monoclinic Nb₁₀SnPb (C2/m, monoclinic), uniaxially strained by -1.5% along [100] / DFT (PBEsol) (remark: without LO-TO splitting) / highest Γ-point phonon frequency: 252 cm-1
Zr₂GaC MAX phase / PET-OMat-S (machine-learned potential) / mean atomic volume: 17.1 A^3/atom
monoclinic Zr₂TiS₃H₃I₃ (Cm, monoclinic) / MACE-MPA-0+D3(BJ) (machine-learned potential) / Hill-averaged shear modulus G_H: 24.29 GPa / aggregate Young's modulus Y (VRH): 61.76 GPa / ν_H: 0.272
AlBN2 (Pmn21), at 16 GPa / r2SCAN meta-GGA / mean atomic volume: 7.6 A^3/atom
tetragonal SrBa₃S₄ (P4/mmm, tetragonal) / revTPSS (remark: doubtful: it includes the strain energy of another functional's geometry) / formation energy: -2.21 eV per atom
HfTa2N (P4/nmm) / PET-OMat-S (machine-learned potential) / Hill-averaged shear modulus G_H: 82.97 GPa / aggregate Young's modulus Y (VRH): 219.3 GPa / elastic modulus C11: 286.4 GPa / elastic modulus C12: 148.2 GPa / elastic modulus C13: 164.1 GPa / elastic modulus C33: 322.4 GPa
tetragonal Pd₄S (P-42₁c, tetragonal), under uniaxial strain of +2% in the [110] direction, other dimensions fixed / SevenNet-l3i5 (machine-learned potential) (remark: without LO-TO splitting) / highest Γ-point phonon frequency: 257 cm-1
InBNP (R3m), at 15 GPa / HSE06 hybrid DFT / calculated electronic band gap: 1.16 eV